{"compound": "Pb3Se4", "space_group": "Pbam", "method": "SevenNet-0 (machine-learned potential)", "formation energy [eV/atom]": -0.35}
{"compound": "NbCoMo4", "space_group": "Cmm2", "system": "+2.4% biaxial strain in the (001) plane, other dimensions held", "method": "PET-MAD-S 1.6 (machine-learned potential)", "remark": "without LO-TO splitting", "highest zone-center phonon [cm-1]": 213}